Simulation summary

Crystal	Symmetry	Theory	Remark	Formation energy [eV per atom]
ordered Hg<sub>0.5</sub>Zn<sub>0.5</sub>Te	P-4m2	WC	doubtful: it includes the strain energy of another functional's geometry	-0.26